| compound | system | method | remark | average length of the bonds to rubidium [angstrom] | effective CN of Rb atoms | average length of the bonds to tantalum [angstrom] | effective CN of Ta atoms |
|---|---|---|---|---|---|---|---|
| 4H hexagonal RbTaO3 | stress-free, space group C2221 | r2SCAN+rVV10 | not checked against measurements; the 4H hexagonal cell's phonons weren't tested | 3.000 | 11.8 | 1.986 | 5.6 |